DFT results

Task: estimate the r2SCAN+rVV10 result for SiBr4 adsorbed on bare Ir(111) (coverage 0.98 per nm², intact) (remark: at best metastable, as a reacted form is lower in r2SCAN+rVV10).
Answer: shortest bond from adsorbate Br to surface Ir 2.52 Å, shortest bond from adsorbate Si to surface Ir 2.34 Å and largest change in Br-Si bond length on adsorption 0.336 Å